Simulation summary

Cs$_{2}$YGaBr$_{6}$ (space group P2$_{1}$/c) was studied in r2SCAN+rVV10, where its electron effective mass equals 0.95 m0.
Rh$_{5}$Ge$_{2}$Si (space group Pbam) was studied in r2SCAN, where its optical absorption per unit volume of a small spherical particle in water between 400 and 700 nm equals 14 μm²/μm³ and its optical absorption per unit volume of a small spherical particle in water between 700 and 1350 nm equals 4.1 μm²/μm³.
Within r2SCAN, IrPt2Cu (space group Cmmm) is found to have an elastic tensor component C$_{44}$ of 148 GPa, an elastic tensor component C$_{55}$ of 87.3 GPa and an elastic tensor component C$_{66}$ of 144 GPa.
Ba$_{4}$ScPu$_{3}$O$_{12}$ (space group C2/m) was studied in r2SCAN+U, where its mean atoms-in-molecules (AIM) charge on Ba equals 1.58 e, its mean atoms-in-molecules (AIM) charge on Sc equals 2.11 e, its mean atoms-in-molecules (AIM) charge on Pu equals 2.44 e and its mean atoms-in-molecules (AIM) charge on O equals -1.31 e.